DFT results

Crystal	Symmetry	System	Theory	Remark	Result
Al2O3 on (0001) GaN	-	Ga atom (bonded to 1 H at 1.82 Å and 4 N at 1.98 to 2.06 Å; bonded to the added H; 3.4 Å into the GaN from the interface at the Ga face (0001) of GaN) at interstitial H (charge -1; 2.7 Å into the GaN from the interface at the Ga face (0001) of GaN) in a stack	HSE06 ΔSCF	atoms' shifts narrowly missed their lab check; one small model of the interface; the glass has partly ordered	Ga 2p BE shift (reference: mean line position inside defect-free GaN) -0.58 eV
Al2O3 on (0001) Al0.25Ga0.75N	-	Ga atom (bonded to 4 N at 1.92 to 1.97 Å; 3.7 Å from the defect's centre; 4.1 Å into the Al0.25Ga0.75N from the interface at the N face (000-1) of Al0.25Ga0.75N) at interstitial H (charge -1; 4.8 Å into the Al0.25Ga0.75N from the interface at the N face (000-1) of Al0.25Ga0.75N) in a stack	HSE06 ΔSCF	atoms' shifts narrowly missed their lab check; one small model of the interface; the glass has partly ordered	Ga 2p BE shift (reference: mean line position inside defect-free Al0.25Ga0.75N) -0.40 eV
amorphous Ga2O3 (a-Ga2O3)	-	Ga atom (neighbours O at 1.83, 1.83 and 1.94 Å; H at 1.58 Å; nearest metal Ga at 3.05 Å; 1.58 Å from the defect) at an O vacancy holding one H (charge +1; as H on metal; the missing O was bonded to 3 Ga; nearest metals Ga at 1.9 Å, Ga at 2.2 Å, Ga at 2.6 Å, Ga at 2.7 Å and Ga at 2.9 Å)	LAK ΔSCF on r²SCAN geometries	not checked against measurements; a learned potential made the glass; without the cell's charged background, about 0.2 eV higher per unit of positive charge	Ga 2p XPS binding energy shift vs. the mean over Ga atoms in the defect-free film -0.23 eV
amorphous In-Ga oxide (In:Ga = 1:1)	-	Ga atom (with a share of the trapped electrons; neighbours O at 1.88, 1.96, 2.00 and 2.22 Å; nearest metal In at 2.86 Å; 1.57 Å from the defect) at an O vacancy with one H 2.1 Å away (charge -1; as H on metal; the missing O was bonded to 2 In and 1 Ga; the metals nearest to the vacant site are Ga at 1.6 Å, In at 2.0 Å, In at 2.2 Å, In at 3.7 Å and Ga at 3.7 Å)	r²SCAN ΔSCF	not checked against measurements; a learned potential made the glass; it may ionize in a larger cell; metals trap two of the electrons, and in HSE06 such forms are almost never as stable as charge +1; without the cell's charged background, about 0.2 eV higher per unit of positive charge	Ga 2p XPS binding energy shift vs. the mean over Ga atoms in the defect-free film -0.88 eV
a-Al2O3/a-InGaZnO4 stack	-	Ga atom (bonded to 3 O at 1.77 to 1.80 Å and 1 S at 2.28 Å; bonded to the added S; 1.0 Å into the amorphous InGaZnO4 from the interface) at an O vacancy with added S (charge +2; 1.6 Å into the amorphous InGaZnO4 from the interface) in a stack	r²SCAN ΔSCF on HSE06 geometries	atoms' shifts narrowly missed their lab check; one small model of the interface	Ga 2p chemical shift relative to the same atom in the absence of the defect 0.93 eV
amorphous mixed oxide of indium, gallium and zinc in the atomic proportions 1:4:1	-	Ga atom (neighbours O at 1.83, 1.85, 1.87 and 1.91 Å; nearest metal Ga at 3.19 Å; 2.42 Å from the defect) at interstitial H (charge +1; as a hydroxyl; nearest metals Ga at 2.3 Å, Zn at 2.3 Å, Ga at 2.4 Å, Ga at 2.5 Å and In at 2.8 Å)	r²SCAN ΔSCF	not checked against measurements; a learned potential made the glass; without the cell's charged background, about 0.2 eV higher per unit of positive charge	Ga 2p XPS binding energy shift vs. the mean over Ga atoms in the defect-free film 0.53 eV
amorphous In-Ga-Zn oxide (In:Ga:Zn = 5:1:6)	-	Ga atom (with a share of the trapped electrons; neighbours O at 1.91, 1.93 and 1.98 Å; nearest metal Zn at 2.42 Å; 1.71 Å from the defect) at an O vacancy with one H 2.0 Å away (charge -1; as H on metal; the missing O was bonded to 1 In, 1 Ga and 1 Zn; the metals nearest to the vacant site are Zn at 1.6 Å, Ga at 1.7 Å, In at 2.3 Å, Zn at 3.4 Å and In at 3.4 Å)	LAK ΔSCF on r²SCAN geometries	not checked against measurements; a learned potential made the glass; it may ionize in a larger cell; metals trap two of the electrons, and in HSE06 such forms are almost never as stable as charge +1; without the cell's charged background, about 0.2 eV higher per unit of positive charge	Ga 2p XPS binding energy shift vs. the mean over Ga atoms in the defect-free film -0.91 eV
a-Al2O3/a-InGa3Zn2O8 stack	-	Ga atom (bonded to 3 O at 2.00 to 2.21 Å; 1.8 Å from the defect's centre; 0.9 Å into the amorphous Al2O3 from the interface) at an O vacancy (charge 0; 1.9 Å into the amorphous Al2O3 from the interface) in a stack	r²SCAN ΔSCF on HSE06 geometries	atoms' shifts narrowly missed their lab check; one small model of the interface; includes this model's interface dipole	core-level shift (CLS) of Ga 2p from its mean binding energy inside the pristine (defect-free) amorphous InGa3Zn2O8 -0.47 eV
amorphous Ga-Zn oxide (Ga:Zn = 2:1)	-	Ga atom (neighbours O at 1.83, 1.85, 1.96 and 1.99 Å; nearest metal Zn at 2.68 Å; 2.74 Å from the defect) at an O vacancy (charge +2; the missing O was bonded to 3 Ga; nearest metals Ga at 2.7 Å, Ga at 2.7 Å, Ga at 3.3 Å, Zn at 3.3 Å and Ga at 3.3 Å)	HSE06 ΔSCF on r²SCAN geometries	not checked against measurements; a learned potential made the glass; without the cell's charged background, about 0.2 eV higher per unit of positive charge	Ga 2p XPS binding energy shift vs. the mean over Ga atoms in the defect-free film 0.52 eV
β-Ga2O3(-201) capped with amorphous Al2O3	-	Ga atom (bonded to 5 O at 1.90 to 2.08 Å; 2.1 Å from the defect's centre; 7.0 Å into the β-Ga2O3 from the other interface) at an O vacancy (charge 0; 6.0 Å into the β-Ga2O3 from the interface) in a stack	r²SCAN ΔSCF on HSE06 geometries	atoms' shifts narrowly missed their lab check; one small model of the interface; the glass has partly ordered	Ga 2p core-level shift relative to the mean line in defect-free β-Ga2O3 -0.03 eV
amorphous SiO2 on amorphous InGaZnO4	-	Ga atom (bonded to 3 O at 1.86 to 1.91 Å and 1 N at 1.87 Å; bonded to the added N; 2.6 Å into the amorphous InGaZnO4 from the interface) at an O vacancy with added N (charge -1; 1.3 Å into the amorphous InGaZnO4 from the interface) in a stack	PBEsol ΔSCF on HSE06 geometries	atoms' shifts narrowly missed their lab check; one small model of the interface	core-level shift (CLS) of Ga 2p from its mean binding energy inside the pristine (defect-free) amorphous InGaZnO4 -0.71 eV; initial-state part of ΔEB(Ga 2p) w.r.t. the mean EB of interior sites in amorphous InGaZnO4 with the defect absent -0.54 eV; ΔBE(Ga 2p), final-state component, w.r.t. avg. BE inside defect-free a-InGaZnO4 -0.17 eV
Al0.25Ga0.75N coherently grown on (0001)-oriented GaN	-	Ga atom (bonded to 1 H at 1.83 Å and 4 N at 1.97 to 2.03 Å; bonded to the added H; 3.5 Å into the GaN from the interface at the Ga face (0001) of GaN) at interstitial H (charge -1; 2.9 Å into the GaN from the interface at the Ga face (0001) of GaN) in a stack	r²SCAN ΔSCF on HSE06 geometries	atoms' shifts narrowly missed their lab check; one small model of the interface; the alloy is an ordered stand-in	Ga 2p chemical shift relative to the same atom in the absence of the defect -0.69 eV
zinc-blende GaAs	F-43m	Ga on As's site next to O on As's site, charge -1, atom: Ga with 4 Ga at 2.34 to 2.41 Å, part of the defect	r²SCAN ΔSCF	such values missed their lab check, which had only other elements; one k-point can split like atoms by about 0.3 eV	Ga 2p core-level shift (CLS) referenced to the ideal bulk crystal -1.84 eV; initial-state contribution to the Ga 2p core-level shift relative to the perfect crystal -1.45 eV; ΔEB(Ga 2p) due to final-state effects (vs. the pristine host) -0.39 eV
amorphous In-Ga-Zn oxide (In:Ga:Zn = 1:2:1)	-	Ga atom (neighbours O at 1.81, 1.86, 1.88 and 1.98 Å; nearest metal Ga at 2.78 Å; 2.11 Å from the defect) at an O vacancy (charge +2; the missing O was bonded to 1 In and 2 Ga; nearest metals Ga at 2.1 Å, Ga at 2.3 Å, In at 3.2 Å, In at 3.4 Å and Ga at 3.5 Å)	LAK ΔSCF on r²SCAN geometries	not checked against measurements; a learned potential made the glass; the structure isn't a minimum in HSE06; includes a lasting rearrangement of the glass; without the cell's charged background, about 0.2 eV higher per unit of positive charge	Ga 2p XPS binding energy shift vs. the mean over Ga atoms in the defect-free film 0.45 eV
amorphous indium gallium oxide with an atomic In:Ga ratio of 1:2	-	Ga atom (neighbours O at 1.81, 1.95 and 1.96 Å; H at 1.54 Å; nearest metal Ga at 3.11 Å; 1.54 Å from the defect) at an O vacancy holding one H (charge -1; as H on metal; the missing O was bonded to 3 Ga; nearest metals Ga at 1.9 Å, Ga at 2.2 Å, Ga at 2.5 Å, Ga at 2.5 Å and Ga at 2.9 Å)	HSE06 ΔSCF on r²SCAN geometries	not checked against measurements; a learned potential made the glass; metals trap two of the electrons, and in HSE06 such forms are almost never as stable as charge +1; includes a lasting rearrangement of the glass; without the cell's charged background, about 0.2 eV higher per unit of positive charge	Ga 2p XPS binding energy shift vs. the mean over Ga atoms in the defect-free film -0.23 eV
SiO2/GaN (polar faces)	-	Ga atom (bonded to 2 N at 2.18 to 2.21 Å with an angle of 94°; 2.6 Å from the defect's centre; 0.2 Å into the GaN from the interface at the Ga face (0001) of GaN) at an N vacancy with added O (charge -1; 1.4 Å into the GaN from the interface at the Ga face (0001) of GaN) in a stack	PBEsol ΔSCF on HSE06 geometries	atoms' shifts narrowly missed their lab check; one small model of the interface	Ga 2p chemical shift relative to the same atom in the absence of the defect -1.70 eV; Ga 2p binding-energy shift excluding final-state screening, vs. the same atom with no defect -1.67 eV; final-state (screening) contribution to the Ga 2p binding energy shift relative to the same atom in the defect-free structure -0.03 eV
amorphous mixed oxide of indium, gallium and zinc in the atomic proportions 3:2:1	-	Ga atom (neighbours O at 1.81, 1.82, 1.82 and 2.01 Å; nearest metal In at 2.85 Å; 2.9 Å from the defect) at an O vacancy (charge +2; the missing O was bonded to 1 In, 2 Ga and 1 Zn; nearest metals Zn at 2.4 Å, Ga at 2.5 Å, In at 2.8 Å, Ga at 2.9 Å and Ga at 3.5 Å)	LAK ΔSCF on r²SCAN geometries	not checked against measurements; a learned potential made the glass; without the cell's charged background, about 0.2 eV higher per unit of positive charge	Ga 2p XPS binding energy shift vs. the mean over Ga atoms in the defect-free film 0.55 eV
Al2SiO5 on (0001) GaN	-	Ga atom (bonded to 3 N at 1.98 to 2.00 Å; 0.0 Å from the defect's centre; 0.8 Å into the GaN from the interface at the Ga face (0001) of GaN) at a Ga dangling bond (backed by three N) (charge 0; spin moment 1 μB; 0.8 Å into the GaN from the interface at the Ga face (0001) of GaN) in a stack	HSE06 ΔSCF	atoms' shifts narrowly missed their lab check; one small model of the interface; the mean of any spin-split line	Ga 2p BE shift (reference: mean line position inside defect-free GaN) -0.19 eV
GaSb (gallium antimonide)	-	Va_{Sb}, charge -1, atom: Ga with 3 Sb at 2.71 to 2.96 Å and 1 Ga at 2.84 Å, 2.1 Å from the defect	r²SCAN ΔSCF	such values missed their lab check, which had only other elements; metastable, as the same atoms form a lower defect; one k-point can split like atoms by about 0.3 eV; less sure, as charge may have moved towards the hole	Ga 2p core-level shift (CLS) referenced to the ideal bulk crystal -0.29 eV; ΔEB(Ga 2p) due to final-state effects (vs. the pristine host) -0.09 eV
c-indium(III) oxide	-	W_{In}-Ga_{In} complex, charge +3, on the In site with 6 O at 2.13 to 2.23 Å, atom: Ga with 5 O at 1.89 to 2.07 Å, part of the defect	r²SCAN ΔSCF	such values missed their lab check, which had only other elements	Ga 2p XPS chemical shift vs. Ga on the In site (q = 0) 1.13 eV; Ga 2p BE shift due to initial-state effects, relative to the Ga-on-In defect at q = 0 1.16 eV; final-state contribution to the Ga 2p core-level shift relative to Ga on the In site in charge state 0 -0.03 eV
amorphous mixed oxide of indium, gallium and zinc in the atomic proportions 10:1:1	-	Ga atom (with a share of the trapped electrons; neighbours O at 1.89, 1.94, 1.98 and 2.06 Å; nearest metal In at 2.71 Å; 2.72 Å from the defect) at an O vacancy holding one H (charge -1; as H on metal; the missing O was bonded to 4 In; nearest metals In at 2.0 Å, In at 2.5 Å, In at 2.5 Å, Ga at 2.7 Å and In at 3.2 Å)	LAK ΔSCF on r²SCAN geometries	not checked against measurements; a learned potential made the glass; it may ionize in a larger cell; metals trap two of the electrons, and in HSE06 such forms are almost never as stable as charge +1; includes a lasting rearrangement of the glass; without the cell's charged background, about 0.2 eV higher per unit of positive charge	Ga 2p XPS binding energy shift vs. the mean over Ga atoms in the defect-free film -0.45 eV
amorphous gallium zinc oxide with an atomic Ga:Zn ratio of 5:1	-	Ga atom (with a share of the trapped electrons; neighbours O at 1.89, 1.94 and 2.00 Å; nearest metal Ga at 2.41 Å; 2.54 Å from the defect) at interstitial H (charge -1; as a hydroxyl; nearest metals Zn at 2.5 Å, Ga at 2.5 Å, Ga at 2.6 Å, Ga at 2.6 Å and Ga at 2.8 Å)	HSE06 ΔSCF on r²SCAN geometries	not checked against measurements; a learned potential made the glass; metals trap two of the electrons; without the cell's charged background, about 0.2 eV higher per unit of positive charge	Ga 2p XPS binding energy shift vs. the mean over Ga atoms in the defect-free film -0.06 eV
amorphous indium gallium oxide with an atomic In:Ga ratio of 2:1	-	metal atom (of those within 4 Å) whose 1s level changes most at interstitial H (charge +1)	r²SCAN ΔSCF	not checked against measurements; a learned potential made the glass; without the cell's charged background, about 0.2 eV higher per unit of positive charge; some sites include a lasting rearrangement of the glass	Ga 2p ⟨ΔEb⟩ over 14 Ga sites (zero at the mean Ga binding energy of the film without defects) 0.15 eV; minimum Ga 2p core-level binding-energy shift over 14 Ga sites (relative to the Ga mean in the defect-free film) -0.30 eV; Ga 2p binding energy minus its mean over Ga atoms in the defect-free film, highest of 14 sites where the atom in question is Ga 0.35 eV; ΔEB(Ga 2p) relative to the Ga average in the defect-free film (mean of the 7 sites coordinated to 4 O) 0.12 eV; ΔEB(Ga 2p) relative to the Ga average in the defect-free film (mean of the 4 sites coordinated to 5 O) 0.17 eV; ΔEB(Ga 2p) relative to the Ga average in the defect-free film (mean of the 3 sites coordinated to 6 O) 0.21 eV
amorphous Ga-Zn oxide (Ga:Zn = 1:2)	-	nearest metal to an H on metal at an O vacancy holding one H (charge +1)	LAK ΔSCF on r²SCAN geometries	not checked against measurements; a learned potential made the glass; without the cell's charged background, about 0.2 eV higher per unit of positive charge; some sites include a lasting rearrangement of the glass	Ga 2p ⟨ΔEb⟩ over 16 Ga sites (zero at the mean Ga binding energy of the film without defects) 0.26 eV; minimum Ga 2p core-level binding-energy shift over 16 Ga sites (relative to the Ga mean in the defect-free film) -0.14 eV; Ga 2p binding energy minus its mean over Ga atoms in the defect-free film, highest of 16 sites where the atom in question is Ga 0.68 eV; mean Ga 2p binding-energy shift of the 13 sites coordinated by 3 O and 1 H, referenced to the mean for Ga in the defect-free film 0.26 eV; mean Ga 2p binding-energy shift of the 3 sites coordinated by 4 O and 1 H, referenced to the mean for Ga in the defect-free film 0.26 eV; Zn 2p ⟨ΔEb⟩ over 5 Zn sites (zero at the mean Zn binding energy of the film without defects) 0.25 eV
amorphous Ga-Zn oxide (Ga:Zn = 1:1)	-	Ga atom (neighbours O at 1.81, 1.83 and 1.94 Å; H at 1.61 Å; nearest metal Ga at 3.05 Å; 1.61 Å from the defect) at an O vacancy holding two H (charge 0; as two H on metals; the missing O was bonded to 1 Ga and 2 Zn; nearest metals Ga at 1.8 Å, Zn at 2.0 Å, Zn at 2.1 Å, Zn at 2.8 Å and Zn at 3.7 Å)	LAK ΔSCF on r²SCAN geometries	not checked against measurements; a learned potential made the glass	Ga 2p XPS binding energy shift vs. the mean over Ga atoms in the defect-free film 0.27 eV
amorphous mixed oxide of indium, gallium and zinc in the atomic proportions 1:3:6	-	metal with a share of the trapped electrons at an O vacancy (charge 0)	LAK ΔSCF on r²SCAN geometries	not checked against measurements; a learned potential made the glass; some sites may ionize in a larger cell; some sites include a lasting rearrangement of the glass	Ga 2p ⟨ΔEb⟩ over 31 Ga sites (zero at the mean Ga binding energy of the film without defects) -0.35 eV; minimum Ga 2p core-level binding-energy shift over 31 Ga sites (relative to the Ga mean in the defect-free film) -0.97 eV; Ga 2p binding energy minus its mean over Ga atoms in the defect-free film, highest of 31 sites where the atom in question is Ga 0.71 eV; 1σ spread of the Ga 2p core-level binding-energy shift over 31 sites where that atom is Ga 0.35 eV; Zn 2p ⟨ΔEb⟩ over 24 Zn sites (zero at the mean Zn binding energy of the film without defects) 0.04 eV; minimum Zn 2p core-level binding-energy shift over 24 Zn sites (relative to the Zn mean in the defect-free film) -0.59 eV
amorphous mixed oxide of indium, gallium and zinc in the atomic proportions 1:1:2	-	Ga atom (with a share of the trapped electrons; neighbours O at 1.86, 1.94 and 2.00 Å; nearest metal Zn at 2.47 Å; 1.85 Å from the defect) at an O vacancy (charge 0; the missing O was bonded to 2 Ga and 1 Zn; nearest metals Zn at 1.5 Å, Ga at 1.8 Å, Ga at 2.1 Å, Zn at 3.1 Å and Zn at 3.3 Å)	r²SCAN ΔSCF	not checked against measurements; a learned potential made the glass; includes a lasting rearrangement of the glass	Ga 2p XPS binding energy shift vs. the mean over Ga atoms in the defect-free film -0.52 eV
a-HfO2/a-InGa3Zn2O8 stack	-	Ga atom (bonded to 5 O at 1.84 to 2.08 Å; 2.5 Å from the defect's centre; 5.7 Å into the amorphous InGa3Zn2O8 from the other interface) at an O vacancy with added 2 H (charge +4; 6.2 Å into the amorphous InGa3Zn2O8 from the interface) in a stack	HSE06 ΔSCF	atoms' shifts narrowly missed their lab check; one small model of the interface; includes a wider rearrangement of the stack; atoms move off their sites; the passivant doesn't stay bonded at the defect	Ga 2p chemical shift relative to the same atom in the absence of the defect 0.62 eV
low-density amorphous structure of InGaZnO4 at 5.53 grams per cubic centimetre	-	nearest metal to an H on metal at an O vacancy holding one H (charge -1; with two electrons trapped on metals)	LAK ΔSCF on r²SCAN geometries	not checked against measurements; a learned potential made the glass; without the cell's charged background, about 0.2 eV higher per unit of positive charge; some sites may ionize in a larger cell; some sites aren't minima in HSE06; some sites include a lasting rearrangement of the glass; most sites are probably less stable than at charge +1	Ga 2p ⟨ΔEb⟩ over 15 Ga sites (zero at the mean Ga binding energy of the film without defects) -0.02 eV; minimum Ga 2p core-level binding-energy shift over 15 Ga sites (relative to the Ga mean in the defect-free film) -0.47 eV; Ga 2p binding energy minus its mean over Ga atoms in the defect-free film, highest of 15 sites where the atom in question is Ga 0.84 eV
amorphous In-Ga-Zn oxide (In:Ga:Zn = 3:1:1)	-	Ga atom (neighbours O at 1.81, 1.83, 1.86 and 1.88 Å; nearest metal Zn at 3.01 Å), defect-free, quenched sample 8	LAK ΔSCF on r²SCAN geometries	not checked against measurements; a learned potential made the glass	Ga 2p XPS binding energy shift vs. the mean over Ga atoms in the defect-free film -0.38 eV
amorphous mixed oxide of indium, gallium and zinc in the atomic proportions 4:2:3	-	Ga atom (with a share of the trapped electrons; neighbours O at 1.84, 1.90 and 2.02 Å; nearest metal Zn at 2.50 Å; 1.49 Å from the defect) at an O vacancy (charge 0; the missing O was bonded to 1 In, 1 Ga and 2 Zn; nearest metals Ga at 1.5 Å, Zn at 1.7 Å, Zn at 2.1 Å, In at 2.4 Å and Zn at 3.4 Å)	r²SCAN ΔSCF	not checked against measurements; a learned potential made the glass	Ga 2p XPS binding energy shift vs. the mean over Ga atoms in the defect-free film -0.45 eV
amorphous mixed oxide of indium, gallium and zinc in the atomic proportions 1:3:2	-	Ga atom (with a share of the trapped electrons; neighbours O at 1.88, 1.91, 2.03 and 2.16 Å; nearest metal Ga at 2.44 Å; 1.58 Å from the defect) at an O vacancy (charge 0; the missing O was bonded to 1 In and 2 Ga; nearest metals Ga at 1.6 Å, Ga at 1.8 Å, In at 2.5 Å, Ga at 3.0 Å and Zn at 3.2 Å)	LAK ΔSCF on r²SCAN geometries	not checked against measurements; a learned potential made the glass	Ga 2p XPS binding energy shift vs. the mean over Ga atoms in the defect-free film -0.30 eV